[r2SCAN+rVV10] CsLiSnS2 (space group C2/m), 119Sn Mössbauer spectrum: Sn IS vs. CaSnO₃ or SnO₂ = 2.80 mm/s, quadrupole splitting ΔEQ of Sn = 1.29 mm/s, electric field gradient Vzz at Sn = -15.4 ×10²¹ V/m², EFG asymmetry parameter η at the Sn site = 0.25
[r2SCAN+rVV10] tetragonal Ba₄SnTe₅ (space group I4/mmm, no. 139), 119Sn Mössbauer effect: Sn IS vs. CaSnO₃ or SnO₂ = 3.73 mm/s, quadrupole splitting ΔEQ of Sn = 0.29 mm/s, electric field gradient Vzz at Sn = -3.54 ×10²¹ V/m², EFG asymmetry parameter η at the Sn site = 0.00
[r2SCAN meta-GGA] tetragonal Au₁₄InSn (space group P4/mmm, no. 123), 119Sn Mössbauer effect: Sn IS vs. CaSnO₃ or SnO₂ = 2.11 mm/s
[r2SCAN meta-GGA] cubic MgCuSn (space group F4̄3m, no. 216), 119Sn Mössbauer effect: Sn IS vs. CaSnO₃ or SnO₂ = 1.84 mm/s, quadrupole splitting ΔEQ of Sn = 0.00 mm/s